Compound & Space group & Functional & Result \\
\hline
Ho1 Se2 & P4/nmm & DFT (r2SCAN) & reflectance at 450 nm 17 %; reflectance at 550 nm 29 %; reflectance at 633 nm 51 %; reflectance at 650 nm 55 % \\
Ag1 S4 Si1 Y1 & P21/m & DFT (r2SCAN) & theoretical density 3.70 g cm⁻³ \\
Ag3 Ba1 Ga2 & Cmcm & DFT (r2SCAN) & enthalpy of formation -0.27 eV per atom \\
La3 S2 Sn1 & Immm & r2SCAN+rVV10 & shortest La–S bond length 2.99 angstrom; shortest La–Sn bond length 3.07 angstrom \\
calcium borohydride & P42/m & DFT (r2SCAN) & me* in the ab plane 1.0 m0; electron effective mass along the c axis 1.2 m0 \\
Ir1 Ti3 Zr2 & R-3m & DFT (r2SCAN) & resistivity–mean free path product along the worst axis 15.4 ×10⁻¹⁶ Ω m² \\
Ba1 Co1 Ge2 Rh1 & I-4m2 & DFT (r2SCAN) & elastic tensor component C11 135 GPa; elastic tensor component C12 46.5 GPa; elastic tensor component C13 46.8 GPa; elastic tensor component C33 70.4 GPa; elastic tensor component C44 47.4 GPa; elastic tensor component C66 58.8 GPa \\
cesium tungstate & Pnma & r2SCAN shifted to the HSE06 gap & static refractive index n(0) 1.72; ε∞ 2.96; real part of the complex refractive index at 589 nm 1.75; long-wavelength Δn 0.011; Δn at 589 nm 0.012; Vd 44 \\
Ag2 Ga1 S4 Sc1 & I-4 & hybrid DFT (HSE06) & calculated minimum direct energy gap 3.11 eV; calculated SOC-corrected band gap 2.96 eV \\
In5 Pt3 Sc2 & Cmc21 & DFT (r2SCAN) & DOS at EF 0.52 per eV per atom \\
H1 Mn1 O9 Sr2 V2 & P21 & r2SCAN+U & shortest O–H bond length 1.01 angstrom; shortest V–O bond length 1.66 angstrom; shortest Mn–O bond length 1.92 angstrom; shortest Sr–O bond length 2.53 angstrom \\
Ga2 Mn1 Zr6 & P-62m & DFT (r2SCAN) & DOS at EF 1.04 per eV per atom \\
Zr2TiGa & P4/mmm & DFT (r2SCAN) & bulk modulus B0 102 GPa \\
Br2 Ce1 I4 K2 & C2/m & r2SCAN+rVV10 & energy above the convex hull 60 meV atom⁻¹; atomisation energy per atom 3.27 eV per atom; theoretical density 4.07 g cm⁻³; spin-orbit-corrected formation energy per atom -1.601 eV per atom \\
Ra2UO4 & Pbam & hybrid DFT (HSE06) & largest absolute integrated magnetization in any U atomic sphere 1.63 Bohr magnetons \\
Cs3 I8 Mn2 & R-3m & DFT (r2SCAN) & θCW 163 K \\